Computed values

With ωB97X-D3(BJ), we obtain for gaseous Ru(CO)5⁺ (doublet, cation of: pentacarbonylruthenium) a shortest center-to-ligand Ru-C distance of 1.989 Å, a longest Ru–C distance from the central atom to a ligand of 1.995 Å, a smallest carbon–ruthenium–carbon angle of 89 deg and a widest C–Ru–C angle of 169 deg.
Calculations on gaseous Ru(CO)4 with PBE0-D3(BJ) yield a shortest Ru–C(ligand) distance from the central Ru of 1.909 Å, a longest center-to-ligand Ru-C distance of 1.939 Å, a partial charge on the central Ru from intrinsic atomic orbitals of 0.21 e and a Bader charge on the central Ru of 0.61 e.
Calculations on gaseous Ru(EtCp)Et(CO) (name: carbonyl(ethyl)(ethylcyclopentadienyl)ruthenium) with ωB97X-D3(BJ) yield a shortest center-to-ligand Ru-C distance of 1.855 Å, a longest Ru–C distance from the central atom to a ligand of 2.231 Å, an angle between two Ru–C bonds of 92 deg, a smallest C-Ru-EtCp angle of 128 degrees and a largest C-Ru-EtCp angle of 129 degrees.
With ωB97X-D3(BJ), we obtain for gaseous Ru(EtCp)Me(CO) (name: carbonyl(ethylcyclopentadienyl)(methyl)ruthenium) a shortest center-to-ligand Ru-C distance of 1.874 Å, a longest Ru–C distance from the central atom to a ligand of 2.257 Å, an angle between two Ru–C bonds of 92 deg, a smallest C-Ru-EtCp angle of 127 degrees and a largest C-Ru-EtCp angle of 131 degrees.